SG4 predicts that the Ag₃Hf (1 0 0) surface [P4/nmm] (4.8 Å thick layer) (remark: doubtful: it includes the strain energy of another functional's geometry) has a surface energy of 1.54 J/m2.
rev-vdW-DF2 gives a neutral Sn antisite on the Pt site in Pt₂Sn₂TaSe₁₀ [P3̄m1] (45-atom supercell) a density of states within about 0.4 eV of the Fermi level of 0.226 states/eV per atom.
r²SCAN predicts that Pd substituting for Ag in Ba4AgZn [P4/mmm] (11.1% Pd) has a lattice constant a of 4.146 Å, a lattice constant c of 15.18 Å, a mean distance from the doped site to its 8 nearest neighbours of 3.415 Å and a change in volume per atom of -0.745 %.
HSE predicts that the cerium disilicide (1 1 0) surface [I4₁/amd] (8.6 Å thick layer) has a work function of 3.63 eV.
r²SCAN gives Hg₂Mg₃Se₅ [I4̄m2] a formation energy of -0.97 eV/atom.
HSE gives the PbYb (1 1 0) surface [P4/mmm] (12.5 Å thick layer) a work function of 3.36 eV.
r²SCAN predicts that the SnLa₂BaO₆ (0 0 1) surface [P2₁/c] (8.7 Å thick layer) has an ionization energy of 3.98 eV.
HSE predicts that the PdBa₂Se (112̄0) surface [R3̄m] (4.6 Å thick layer) has a surface energy of 0.45 J/m2.
r2SCAN+D3(BJ) gives a Ga dopant on a Sn site (site 2 of 2) in Sn₂NbZrS₈ [Pm] (sublattice concentration 1/8) (remark: doubtful) a substitution energy of -0.40 eV.
r2SCAN+rVV10 predicts that the MnSbSe₂Br (0 1 0) surface [Pnma] (7.9 Å thick layer) (remark: not the ground state) has a largest spin moment on one atom of 4.512 μB.
r²SCAN predicts that a Cd dopant on a Mg site in Ir₄Sc₂Mg₂B [I4/mmm] (sublattice concentration 1/8) has a substitution energy of 0.92 eV.
r²SCAN predicts that the GaLa₄Sb (1 0 0) surface [C2/c] (12.3 Å thick layer) has a surface energy of 1.01 J/m2.
r2SCAN+SOC gives a W dopant on a Hf site (site 1 of 2) in Pd₁₂Hf₃Ca [P4/mmm] (sublattice concentration 1/6) a density of states within about 0.4 eV of the Fermi level of 0.281 states/eV per atom.
GGA-PBEsol predicts that the IrSc₂Mg (1 1 0) surface [Fm3̄m] (4.7 Å thick layer) has a surface energy of 1.24 J/m2.
GGA-PBEsol predicts that the RhTa₅ (1 1 0) surface [P4/mmm] (6.9 Å thick layer) has a work function of 4.64 eV.
HSE predicts that an In dopant on a Ca site in AlCaLiN₂ [P2₁/c] (sublattice concentration 1/8) has a calculated widest gap near the Fermi level of 1.879 eV, a calculated gap between filled and empty levels of 0.690 eV, a net spin moment of the cell of 1 μB and a largest spin moment on one atom of 0.158 μB.
WC gives CuBa₂O₄ [I4/mmm] a density of states within about 0.2 eV of the Fermi level of 0.625 states/eV per atom.
HSE12s predicts that TiSiC₂ [P4̄m2] has a calculated band gap of 1.03 eV.
HSE predicts that a neutral Se antisite on the Rh site (6-fold site) in PdRh₅Se₈ [I4̄m2] (28-atom supercell, referenced to the pure elements) (remark: doubtful: it includes the strain energy of another functional's geometry) has a formation energy of 2.39 eV.
r2SCAN+D4+SOC gives the (11-20) surface of Al5PSb4 [R3m] (8.5 Å film) (remark: doubtful: it includes the strain energy of another functional's geometry) a surface energy of 0.70 J/m2.
PET-OMat-S (machine-learned potential) gives a neutral vacancy on the Ba sublattice (site 2 of 2) in AgAu₂PdBa₆ [R3] (30-atom supercell, referenced to the pure elements) a formation energy of 1.37 eV.
MS-B86bl gives an In dopant on a Si site in Ga₂PdLaSi [C2] (sublattice concentration 1/5) a density of states within about 0.4 eV of the Fermi level of 0.309 states/eV per atom.
SG4 gives the GaInAs₂ (0 1 0) surface [Amm2] (8.2 Å thick layer) a density of states within about 0.2 eV of the Fermi level of 0.383 states/eV per atom.
HSE gives the (001) surface of Sc5Rh6Ga [Immm] (20.0 Å film) a density of states within about 0.2 eV of the Fermi level of 0.361 states/eV per atom.